Within r2SCAN-L, Zn substituting for Cd (site 3 of 3) in MgCd5S6 in R3 (1 in 20) (remark: doubtful: it includes the strain energy of another functional's geometry) is found to have a substitution energy of -0.18 eV.